Simulation summary

With the study of adsorption in HSE06 (starting from r2SCAN's structures), we obtain for the orthorhombic CsAu3Si2(110) surface (space group Pmmn) a HSE06-calculated hydrogen adsorption energy ΔE_H of -0.381 eV.
With r2SCAN+rVV10, we obtain for rhombohedral MgGeBr4 (space group R-3m) a crystallographic density Dx of 4.15 g cm⁻³, a signed distance to the hull of all other phases (positive above) of 13 meV atom⁻¹ and an E_coh per atom of 3.09 eV per atom.
Calculations on trigonal MnCl2 (space group P-3m1) with r2SCAN meta-GGA yield a shear modulus of 9 GPa and an E-modulus of 22 GPa.
With r2SCAN meta-GGA, we obtain for rhombohedral MgMnTi2O6 (space group R3) a V/N of 10 Å^3/atom.
With r2SCAN+U, we obtain for FeCrTeO6 (space group P42nm) a shear modulus of 108 GPa and an E-modulus of 277 GPa.
With r2SCAN meta-GGA, we obtain for rhombohedral Li4Zr3S8 (space group R-3m) a crystallographic density Dx of 3.02 g cm⁻³, a signed distance to the hull of all other phases (positive above) of 36 meV atom⁻¹ and an E_coh per atom of 4.84 eV per atom.
With r2SCAN+U+rVV10, we obtain for the rhombohedral Ni5O8(0001) surface (space group R-3m) a surface energy σ of 1.2 J m⁻².
Calculations on orthorhombic LaScO3 (space group Pnma) with the study of doping limits (r2SCAN, against HSE06's band edges) yield an n-type doping limit (E_CBM − EF) of 0.35 eV and a p-type pinning energy relative to the VBM of 0.80 eV.